First-principles data

pyrite-type ruthenium diselenide, at 3 GPa / DFT-PBEsol / Voigt-Reuss-Hill Poisson ratio ν_VRH: 0.248 / longitudinal wave velocity of the polycrystalline aggregate: 6.137 km/s / isotropic aggregate VS: 3.552 km/s / elastic Debye temperature θD: 456.6 K
zinc blende boron arsenide, +2.4% biaxial strain in the (111) plane / WC / orientationally averaged effective hole mass (harmonic average): 0.247 m₀
spinel CdAl2O4 in Fd-3m / PET-OMat-S (machine-learned potential) / mean κ_lat (T = 300 K): 8.855 W m-1 K-1 / average lattice thermal conductivity of the isotopically pure crystal at room temperature: 8.957 W m-1 K-1
NaCl-type lanthanum phosphide / DFT-PBE / near-Fermi-level density of states (DOS, window half-width ≈ 0.2 eV): 0.103 states/eV per atom
hafnon (hafnium silicate), at 3 GPa / DFT-PBEsol / cell parameter a: 6.549 Å / unit cell dimension c: 5.948 Å / D_calc: 7.045 g/cm3 / mean distance to the closest neighbouring atom: 1.705 Å / shortest Si–X distance (X in the first shell): 1.625 Å / distance from Si to its farthest first-shell neighbor: 1.625 Å [experiment: HfSiO4 (hafnon (zircon type), I41/amd) at ambient pressure: a = 6.572, c = 5.963 Å (synthetic); HfSiO4 (tetragonal, I41/amd) at ambient pressure: density = 7 g/cm³ (298 K)]
lithium nitrate in R-3c, #167 / HSE06@PBE / calculated band-gap energy: 5.2 eV
TiSi2C3 in P3m1, #156 / GW (G₀W₀@PBE) / calculated Eg^dir: 1.830 eV
alpha-sodium cobalt oxide, +0.5% biaxial strain in the (0001) plane / mBJ / me*: 1.86 m₀
TiSiC2 in R3m, #160 / GW (G₀W₀@PBE) / calculated band-gap energy: 1.7 eV
SrAl2Ge2 in P-3m1, on the lattice of CaAl2Ge2 / DFT-r2SCAN / near-Fermi-level density of states (DOS, window half-width ≈ 0.2 eV): 0.077 states/eV per atom
BeZnSeTe in P3m1, -1% biaxial strain in the (0001) plane / DFT-PBEsol / ε⊥ (normal to the (0001) plane): 0.462 %
δ-titanium hydride in Fm-3m, #225, +2% biaxial strain in the (001) plane / AM05 / near-Fermi-level density of states (DOS, window half-width ≈ 0.2 eV): 0.435 states/eV per atom / direction-averaged ωp: 3.069 eV / free-carrier plasma energy in the ab plane: 3.036 eV / free-carrier plasma energy in the c direction: 3.134 eV / direction-averaged resistivity scaling figure of merit (ρ0λ): 14.65 10⁻¹⁶ Ω m² / bulk resistivity × MFP, basal plane: 14.92 10⁻¹⁶ Ω m²